Simulation summary

Crystal; Case; Method; Remark; Dipolar hyperfine constant T for ⁴⁷Ti (A∥ = a_iso + 2T) [MHz]
monoclinic HfO2; Si–Ti complex (Si_{Hf}–Ti_{Hf}), charge -1, spin 1/2, about C1 symmetry, nucleus: Ti with 7 O at 2.01 to 2.33 Å and 1 Si at 2.83 Å, part of the defect and with the most spin; HSE06; "transition-metal guests' couplings missed their lab check; the orbital term is left out, and may be large"; 16.4